First-principles data

monoclinic HfO2 (P21/c), Cu on Hf's site, charge -1, spin 1, about C1 symmetry, nucleus: Cu with 6 O at 1.92 to 2.31 Å, part of the defect and with the most spin
functional: HSE06
remark: transition-metal guests' couplings missed their lab check; the ground state is unsure; much of the isotropic part may be the PAW potential's error; the orbital term is left out, and may be large
⁶³Cu principal hyperfine coupling constant (smallest in magnitude): -272 MHz
principal copper-63 hyperfine component of intermediate magnitude: -280 MHz
largest-magnitude principal ⁶³Cu HFCC: -334 MHz
core spin-polarization contribution to A_iso(⁶³Cu): -158 MHz